## MgSc2InN (P4/mmm, no. 123), Sc_Mg^{0}, 30-atom cell, chemical potentials of the pure elements
r²SCAN+D3(BJ)-ATM results
formation energy E_f: -1.10 eV

## Pb5Sn3Te8 (Cmmm, no. 65), V_Pb^{0} (site 1 of 3), 32-atom cell, chemical potentials of the pure elements
PET-OMAD-S (machine-learned potential) results
formation energy E_f: 1.37 eV

## Zn3Se2Te (P3m1, no. 156), O_i^{0}, 48-atom cell, chemical potentials of the pure elements
HSE06 hybrid DFT results
remark: doubtful: it includes the strain energy of another functional's geometry
formation energy E_f: -0.12 eV

## MgCdZn2Te4 (I-4, no. 82), V_Cd^{0}, 40-atom cell, chemical potentials of the pure elements
r²SCAN+rVV10 results
remark: doubtful
formation energy E_f: 2.92 eV

## La2Ni4GaSi3 (P-4m2, no. 115), La_Ni^{0} (site 3 of 3), 30-atom cell, chemical potentials of the pure elements
TM results
remark: doubtful: it includes the strain energy of another functional's geometry
formation energy E_f: 2.47 eV

## Ca2Au2AsSb (P3m1, no. 156), V_Sb^{0}, 24-atom cell, chemical potentials of the pure elements
DFT (PBEsol) results
formation energy E_f: 1.32 eV

## Mo2VO6 (P4_2/mnm, no. 136), Vac_O^{0} (site 1 of 2), 36-atom cell, chemical potentials of the pure elements
GAM results
remark: doubtful: it includes the strain energy of another functional's geometry
formation energy E_f: 4.15 eV

## nickeline (NiAs) (P63/mmc), neutral As-on-Ni antisite, 32-atom cell, Ni-rich
r2SCAN meta-GGA results
formation energy E_f: 3.09 eV

## SiSn (Imm2, no. 44), V_Sn^{0} (site 3 of 5), Sn-rich limit, 30-atom supercell
revTPSS results
remark: doubtful: it includes the strain energy of another functional's geometry
formation energy E_f: 1.81 eV

## Ba2Bi2S5 (C2/m), neutral S vacancy (site 2 of 3), 36-atom cell, from the pure elements
SevenNet-l3i5 (machine-learned potential) results
formation energy E_f: 1.83 eV

## Ta5Ni4P4 (P-1, no. 2), V_Ta^{0} (11-fold site), 26-atom cell, chemical potentials of the pure elements
HSE06 hybrid DFT results
remark: doubtful: it includes the strain energy of another functional's geometry
formation energy E_f: 2.72 eV

## Ru3Co (P-6m2, no. 187), V_Ru^{0} (next to 12 Ru), Co-rich limit, 36-atom supercell
PET-OMat-S (machine-learned potential) results
formation energy E_f: 2.75 eV